Computed values

When hexagonal CrMo2CN2(11-20) surface (space group P-6m2) (7.0 Å thick film) is calculated with r²SCAN, the average nearest-neighbor distance ⟨d_NN⟩ is 2.021 angstrom, the separation of the film's two opposite outermost atomic planes is 5.564 angstrom and the shortest interatomic distance is 1.874 angstrom.